Calculated properties

* m-HfO2, H–Ti defect pair (H_i–Ti_Hf), net spin 0 μB at charge -1 and 1 μB at charge -2, in a metastable form at charge -2: DD-r2SCAN (remark: one charge is never the lowest (negative U); the pair isn't bound at some charges; the host also self-traps holes; such values missed their lab check) vertical emission energy for recombination of a valence band hole with the defect in charge state -2 3.50 eV, vertical photoionization energy for hole emission from charge state -1 5.99 eV
* low-density amorphous SiO2, reaction Si-O + NH3 → Si-NH2 + H-O of one molecule with one Si-O bond, at one 1.63 Å bond picked for a low transition state, with the attacked Si bonded to 4 O, and the leaving O to 2 Si at an angle of 125° to the bond: r2SCAN+rVV10 (remark: this method missed its lab check on reaction energies; the glass is a bond-switching model) energy of the product minus that of the free molecule plus the empty glass 0.20 eV